crystal & symmetry & case & theory & result \\
\hline
stannite-type Cu$_{2}$CdSnTe$_{4}$ & - & +2% uniaxial deformation along [110] & r²SCAN & energy difference ΔE with respect to the unstrained lattice 2.075 meV atom⁻¹; σ$_{uniaxial}$ (tensile > 0) 1.119 GPa \\
ordered In$_{0.875}$Ga$_{0.125}$P$_{0.625}$Sb$_{0.375}$ & R3m & (0001)-plane biaxial strain: +1.5%, cell clamped out of plane & GGA-PBEsol & energy difference ΔE with respect to the unstrained lattice 5.083 meV atom⁻¹; mean in-plane stress σ$_{∥}$ (positive = tensile) 1.883 GPa \\